Computed values

According to r²SCAN, tetragonal Cl1 Ho1 In2 O4 (No. 123) (remark: doubtful: the cell isn't fully relaxed) has a mean density of states in a window of roughly ±0.2 eV centred on E_F of 0.046 states/eV per atom, an electron spin polarization in an energy window around E_F of -66.82 % and a largest atomic spin magnetic moment of 3.936 μB.

According to vdW-DF3-opt2, trigonal Ge4 Pd4 Pt3 (No. 156) has a mean density of states in a window of roughly ±0.4 eV centred on E_F of 0.299 states/eV per atom.